crystal; system; method; remark; infrared intensity (per cell, field normal to the surface) [km/mol]
α-cristobalite SiO₂(101) slab bearing 4.9 single silanols (≡Si-OH) per square nanometer of surface; "band of the Si-O stretch of O bonded to Hf and Si (mixed with the Hf-O stretch of O bonded to Hf and Si; one mode per cell) at the reacting site after the step O-HfCl3* + H2 → O-HfHCl2* + HCl (earlier: HfCl4 binds at O-H and loses Cl as HCl), cell area 1.6 nm²"; rev-vdW-DF2; "not checked against measurements; the product may have lower forms"; 290
pristine Mo(110); band of the symmetric Mo-N stretch of NH2 bonded to two Mo (2 modes per cell) at the reacting site after the step N2H4 → NH2* + NH2* (N2H4 dissociates at its N-N bond), cell area 1.1 nm²; rev-vdW-DF2; "not checked against measurements; the product may have lower forms"; 1.5
otherwise hydrogen-terminated Si(110) surface; band of the Ge-Si stretch of SiH2 bonded to C and Ge (one mode per cell) at the reacting site after the step SiH3CH3(g) → SiH2CH3* + H* (at two bonded surface atoms (bare Ge and bare Ge)), cell area 1.3 nm²; rev-vdW-DF2; "not checked against measurements; the product may have lower forms; less sure, as it couples to atoms that were held"; 0.0
Ru(0001) covered by a quarter monolayer of hcp-hollow O in a (2×2) structure; "band of the rock of CH3 bonded to Si (mixed with the antisymmetric Si-C stretch of CH3 bonded to Si; the 3rd highest in wavenumber of 3 such; 3 modes per cell) at the reacting site after the step SiMe3(NMe2) → SiMe3* + NMe2*, cell area 1.0 nm²"; rev-vdW-DF2; "not checked against measurements; the product may have lower forms"; 0.1